{"formula": "fcc Al(110) deposited on SnSe(100) [Pnma]", "xc": "r2SCAN+rVV10", "remark": "this method failed a lab check: work of separation", "work of separation [J/m²]": 0.686}